We ran PBEsol on HfO2: polar orthorhombic HfO2 with 1 Si added, and 1 Hf and 2 O removed, in charge state +2, structure cfdceb and found that its ΔE vs. initial structure is -0.85 eV.
When Si: silicon with 2 B and 1 Pt added, and 1 Si removed, in charge state −2, structure 70bada is calculated with PBEsol, the ΔE vs. initial structure is -1.26 eV.
When Al2O3: α-Al2O3 with 1 Hf, 2 O and 1 H added, and 1 Al removed, in charge state +2, structure e2da2d is calculated with PBEsol, the ΔE vs. initial structure is -1.22 eV.
When SiC: 4H-SiC with 4 C added and 1 Si removed, in charge state −2, structure 3da241 is calculated with DFT (r2SCAN), the ΔE vs. initial structure is 0.15 eV.
We ran PBEsol on AlN: AlN with 2 B and 1 Si added, and 2 Al removed, in charge state +2, structure 2bcab1 and found that its ΔE vs. initial structure is -2.47 eV.
When SiO2: α-quartz with 1 C, 2 O and 1 H added, and 1 Si removed, in charge state +1, structure 8617d0 is calculated with PBEsol, the ΔE vs. initial structure is -1.13 eV.
When the InP supercell containing an additional 1 Mg, 1 P and 1 Zn and lacking 2 In (net charge −1, configuration 70429b) is calculated with PBEsol, the ΔE vs. initial structure is -1.60 eV.
When BN: monolayer hexagonal BN with 2 C and 2 O added, structure 01e4f2 is calculated with PBEsol, the ΔE vs. initial structure is -0.82 eV.
When GaN: the GaN(10−10) surface with 1 O and 3 H added, structure 31aa20 is calculated with PBEsol, the ΔE vs. initial structure is -0.52 eV.
We ran DFT (r2SCAN) on MoS2: monolayer MoS2 with 1 Mo and 3 Si added, structure 6b93c5 and found that its ΔE vs. initial structure is -1.62 eV.
When ZrO2: monoclinic ZrO2 with 1 N and 3 H added, and 2 O removed, in charge state +2, structure 2f5448 is calculated with PBEsol, the ΔE vs. initial structure is -0.62 eV.
We ran DFT (r2SCAN) on C: diamond with 1 B and 1 S added, and 4 C removed, structure 74bc39 and found that its ΔE vs. initial structure is -0.63 eV.
When the defect complex in MgO formed by adding 2 B and 1 H and removing 2 Mg (charge state +1, configuration 517162) is calculated with PBEsol, the ΔE vs. initial structure is -1.56 eV.
We ran PBEsol on Cu: the Cu(100) surface with 2 Cu and 1 Si added, structure 8ec272 and found that its ΔE vs. initial structure is -0.47 eV.